At the HSE06-D3(BJ)//r2SCAN+rVV10 level, a neutral As atom on C's site in (110) diamond surface with H coverage (A = 1.07 nm² per surface cell) (remark: r2SCAN+rVV10 missed its lab check; a carrier lies partly on the slab's underside; its electronic state is in doubt) shows a segregation energy from the fifth atomic layer to the second atomic layer (negative if favourable) of -0.94 eV, a segregation energy from the fifth atomic layer to the third atomic layer (negative if favourable) of -0.25 eV, a segregation energy from the fifth atomic layer to the fourth atomic layer (negative if favourable) of -0.05 eV and a segregation energy from the fifth atomic layer to the top atomic layer, with that site's H gone to the gas as ½ H2 (negative if favourable) of -5.36 eV.